DFT results

1. monoclinic ordered Hf<sub>0.5</sub>Zr<sub>0.5</sub>O<sub>2</sub> in #7, complex of aluminum replacing hafnium and fluorine replacing oxygen, ordered phase of the alloy, minimum-energy defect configuration at each q: DD-r²SCAN (remark: the supercell may bias an open shell's anisotropy; not checked against measurements) sensitivity of the defect formation energy to biaxial tensile strain in the (001) plane, charge state -1, electron chemical potential at the VBM -13 meV/%, strain sensitivity of the charged-state formation energy at the VBM, q = -1, uniaxial tensile stress along [100], signed per unit tensile strain -2 meV/%
2. hafnon (HfSiO<sub>4</sub>), complex of a missing hafnium atom and a missing oxygen atom, lowest-energy configuration for each charge state: r2SCAN (remark: the supercell may bias an open shell's anisotropy; not checked against measurements) sensitivity of the defect formation energy to biaxial tensile strain in the (001) plane, charge state -3, electron chemical potential at the VBM -88 meV/%, strain derivative of the defect formation energy for uniaxial stress along [100] (tensile strain positive), charge state -3, E<sub>F</sub> at the VBM, minimum over defect orientations -54 meV/%, max ∂E<sub>form</sub>/∂ε for [100] uniaxial stress, tension positive, maximum taken over orientations, charge state q = -3, ε<sub>F</sub> = VBM -30 meV/%
3. α-quartz SiO<sub>2</sub> in #154, complex of nitrogen replacing oxygen and a hydrogen interstitial defect, lowest-energy configuration for each charge state: HSE06 (remark: the supercell may bias an open shell's anisotropy; not checked against measurements) sensitivity of the defect formation energy to biaxial tensile strain in the (001) plane, charge state +1, electron chemical potential at the VBM 0 meV/%, strain derivative of the defect formation energy for uniaxial stress along [100] (tensile strain positive), charge state +1, E<sub>F</sub> at the VBM, minimum over defect orientations -10 meV/%, max ∂E<sub>form</sub>/∂ε for [100] uniaxial stress, tension positive, maximum taken over orientations, charge state q = +1, ε<sub>F</sub> = VBM 12 meV/%
4. monoclinic HfO2 in P21/c, interstitial H next to interstitial N, in its lowest form at each charge: DD-r²SCAN (remark: the pair may not be bound; the supercell may bias an open shell's anisotropy; not checked against measurements) sensitivity of the defect formation energy to biaxial tensile strain in the (001) plane, charge state +3, electron chemical potential at the VBM -113 meV/%, strain sensitivity of the charged-state formation energy at the VBM, q = +3, uniaxial tensile stress along [100], signed per unit tensile strain 26 meV/%
5. cubic Y2O3 in Ia-3, vacancy of O, in its lowest form at each charge: DD-r²SCAN (remark: the supercell may bias an open shell's anisotropy; not checked against measurements) min. slope of formation energy vs. (001) biaxial tensile strain across orientational variants of the defect, q = +1, E<sub>F</sub> = VBM -10 meV/%, biaxial strain coefficient of the defect formation energy ((001) plane, tensile positive), highest value over all orientations, charge state +1, Fermi energy at the valence-band edge -8 meV/%, strain derivative of the defect formation energy for uniaxial stress along [110] (tensile strain positive), charge state +1, E<sub>F</sub> at the VBM, minimum over defect orientations -14 meV/%, max ∂E<sub>form</sub>/∂ε for [110] uniaxial stress, tension positive, maximum taken over orientations, charge state q = +1, ε<sub>F</sub> = VBM 8 meV/%
6. α-Al<sub>2</sub>O<sub>3</sub>, complex of fluorine replacing oxygen and a missing aluminum atom, lowest-energy configuration for each charge state: HSE06 (remark: the supercell may bias an open shell's anisotropy; not checked against measurements) slope of the defect formation energy versus biaxial strain in the (001) plane (tensile positive) for charge state 0 -67 meV/%, strain derivative of the defect formation energy for uniaxial stress along [100] (tensile strain positive), charge state 0, minimum over defect orientations -40 meV/%, strain derivative of the defect formation energy for uniaxial stress along [100] (tensile strain positive), charge state 0, maximum over defect orientations -7 meV/%
7. InGaZnO4 in P2/m, Al on Zn's site next to Li on Zn's site, with its cations ordered, in its lowest form at each charge: DD-r²SCAN (remark: the supercell may bias an open shell's anisotropy; not checked against measurements) sensitivity of the defect formation energy to biaxial tensile strain in the (001) plane, charge state +1, electron chemical potential at the VBM 153 meV/%, strain sensitivity of the charged-state formation energy at the VBM, q = +1, uniaxial tensile stress along [100], signed per unit tensile strain 34 meV/%
8. MgO in Fm-3m, Co on Mg's site, in its lowest form at each charge: r2SCAN (remark: the supercell may bias an open shell's anisotropy; a doubtful electronic state; not checked against measurements) slope of the defect formation energy versus biaxial strain in the (001) plane (tensile positive) for charge state 0 -7 meV/%, formation energy change per unit tensile strain under [110] uniaxial stress, defect charge 0 -3 meV/%
9. beta-Ga2O3 in C2/m, Li on Ga's site next to Li on Ga's site, in its lowest form at each charge: HSE06 (remark: the supercell may bias an open shell's anisotropy; not checked against measurements) sensitivity of the defect formation energy to biaxial tensile strain in the (001) plane, charge state -1, electron chemical potential at the VBM -224 meV/%, strain sensitivity of the charged-state formation energy at the VBM, q = -1, uniaxial tensile stress along [100], signed per unit tensile strain -154 meV/%
10. baddeleyite (ZrO<sub>2</sub>), ruthenium replacing zirconium, lowest-energy configuration for each charge state: DD-r²SCAN (remark: the supercell may bias an open shell's anisotropy; not checked against measurements) sensitivity of the defect formation energy to biaxial tensile strain in the (001) plane, charge state +1, electron chemical potential at the VBM 170 meV/%, strain sensitivity of the charged-state formation energy at the VBM, q = +1, uniaxial tensile stress along [100], signed per unit tensile strain 48 meV/%
11. beta-Si3N4 in P63/m, Tc on Si's site, in its lowest form at each charge: r2SCAN (remark: the supercell may bias an open shell's anisotropy; not checked against measurements) sensitivity of the defect formation energy to biaxial tensile strain in the (001) plane, charge state +1, electron chemical potential at the VBM -137 meV/%, strain derivative of the defect formation energy for uniaxial stress along [100] (tensile strain positive), charge state +1, E<sub>F</sub> at the VBM, minimum over defect orientations -91 meV/%, max ∂E<sub>form</sub>/∂ε for [100] uniaxial stress, tension positive, maximum taken over orientations, charge state q = +1, ε<sub>F</sub> = VBM 3 meV/%
12. rutile SnO<sub>2</sub>, manganese replacing tin, lowest-energy configuration for each charge state: HSE06 (remark: the supercell may bias an open shell's anisotropy; not checked against measurements) slope of the defect formation energy versus biaxial strain in the (001) plane (tensile positive) for charge state 0 114 meV/%, formation energy change per unit tensile strain under [100] uniaxial stress, defect charge 0 24 meV/%